| Formula | Symmetry | Theory | V/N [Å³/atom] |
|---|---|---|---|
| orthorhombic palladium phosphide sulfide | Pbcn, #60 | PET-MAD-S 1.6+D3(BJ) (machine-learned potential) | 18.0 |